DFT results

According to PBE, MgZnAl4O8 (F-43m) has an average electron effective mass of 0.35 m₀.

According to PBE, monoclinic InGa₄AlN₆ (Cm, #8) has an average electron effective mass of 0.14 m₀.

According to PBE, α-PbF₂ ((010) in-plane biaxial strain of +1%, no out-of-plane cell relaxation) (remark: doubtful) has an average electron effective mass of 0.82 m₀.

According to PBE, a nanosheet of CdMnCl₄ (εyy = +2%, other strain components zero, y in-plane and ⊥ shortest lattice vector) (remark: doubtful) has an average electron effective mass of 1.03 m₀.

At the r2SCAN level, monoclinic NaFeSn₂O₆ (C2/c, #15) ((001) plane strained biaxially by +1.6%) (remark: not the ground state; doubtful) shows an average electron effective mass of 2.22 m₀.

At the PBE level, monoclinic ordered Cd₀.₇₅Zn₀.₂₅Se₀.₅Te₀.₅ (Cm, #8) (uniaxially strained by -2% along [001]) shows an average electron effective mass of 0.05 m₀.

According to LDA, rhombohedral Sc₃GaO₆ (R3, #146) (uniaxially strained by +2.4% along [11̄00]) (remark: doubtful) has an average electron effective mass of 1.87 m₀.

According to PBEsol, SnHfSi2O8 (Imm2) has an average electron effective mass of 0.33 m₀.

According to r2SCAN, a nanosheet of InGe₂SbS₅ has an average electron effective mass of 0.29 m₀.

According to PBE+D3, monoclinic In₅AlP₆ (Cm, #8) (uniaxially strained by -3% along [001]) has an average electron effective mass of 0.09 m₀.

At the r2SCAN+rVV10 level, orthorhombic SBr (Aea2, #41) shows an average electron effective mass of 3.27 m₀.

At the PBEsol level, tetragonal Li₂La₂Si₃O₁₀ (I4/mmm, #139) shows an average electron effective mass of 0.69 m₀.